KLa2TaO6 (C2/m) by r2SCAN meta-GGA => calculated least direct gap 4.28 eV, calculated band gap with spin-orbit coupling 4.28 eV
Br2 Cs2 F4 U1 (Immm, No. 71) by HSE06 hybrid DFT => calculated least direct gap 3.73 eV
Mg$_{2}$PdO$_{4}$ (No. 65) by HSE06 hybrid DFT => calculated least direct gap 3.41 eV, calculated band gap with spin-orbit coupling 3.41 eV
K$_{3}$Pb$_{2}$PaS$_{6}$ (No. 12) by HSE06 hybrid DFT => calculated least direct gap 2.76 eV, calculated band gap with spin-orbit coupling 2.56 eV, calculated least direct gap with spin-orbit coupling 2.64 eV